Computed values

Calculations on a substitutional Si impurity at the Zn site (Si_Zn) in Ti2ZnN MAX phase (12.5% Si) with LDA yield a D(E) averaged from about 0.4 eV below to about 0.4 eV above EF of 0.508 states/eV per atom.
Calculations on Ru substituting for Al (next to 8 Al and 3 Mn) in γ2-Mn5Al8 (R3m) (1 in 16) with PBEsol (remark: doubtful) yield a D(E) averaged from about 0.4 eV below to about 0.4 eV above EF of 0.673 states/eV per atom, a spin polarization near EF of -7.10 %, a cell spin magnetic moment of 5.404 Bohr magnetons and a largest local magnetic moment (spin contribution) of 1.882 Bohr magnetons.
With r2SCAN, we obtain for a neutral H interstitial in Sr2La4Sn3O2 (I4/mmm) (33-atom cell, from the pure elements) an energy of formation of 0.22 eV.
With r2SCAN+D3(BJ)-ATM, we obtain for a neutral W vacancy defect (v_W) (site 1 of 2) in TaW2MoSe8 (Cm) (24-atom cell, from the pure elements) an energy of formation of 4.72 eV.
With HSE06, we obtain for MgSnP (R-3m) (remark: doubtful: it includes the strain energy of another functional's geometry) a formation energy per atom of -0.36 eV atom⁻¹.
Calculations on a neutral Cd-on-Zn antisite defect (Cd_Zn) in MgCdZnO3 (C2/m) (36-atom cell, from the pure elements) with HSE06 yield an energy of formation of 1.17 eV.
With PBEsol, we obtain for CoNi2Al2 (R-3m) a net magnetic moment μ of 0.07 Bohr magnetons per atom.
With PBEsol, we obtain for the (0001) surface of Mo2Cr (P-3m1) (10.6 Å film) a surface energy per unit area of 3.22 J/m^2.
With r2SCAN, we obtain for a substitutional Pd impurity at the Pt site (Pd_Pt) (next to 11 Pt and 1 Rh) in RhPt8 (I4/mmm) (1 in 24) a D(E) averaged from about 0.4 eV below to about 0.4 eV above EF of 1.542 states/eV per atom.
With HSEsol, we obtain for the (100) surface of Pb4SnTe5 (I4/mmm) (9.1 Å film) (remark: doubtful: it includes the strain energy of another functional's geometry) a surface energy per unit area of 0.30 J/m^2.
Calculations on Ca4Ag3Bi (R-3m) with HISS yield a calculated band-gap energy of 0.00 eV.
With HSE06, we obtain for Ti2WPd3Ge3 (Amm2) a D(E) averaged from about 0.4 eV below to about 0.4 eV above EF of 0.513 states/eV per atom.
With LDA, we obtain for the (010) surface of Ti7Rh (Immm) (11.2 Å film) a work function φ of 3.94 eV.
With HISS, we obtain for the (100) surface of InTaO4 (Cmmm) (10.1 Å film) an IP of 7.87 eV.
Calculations on La2Cu4GeSb3 (P-4m2) with MACE-MPA-0 (machine-learned potential) yield a volume per atom of 21.2 Å3/atom.
With HSE06, we obtain for YScGa (Pnma) a D(E) averaged from about 0.4 eV below to about 0.4 eV above EF of 0.701 states/eV per atom.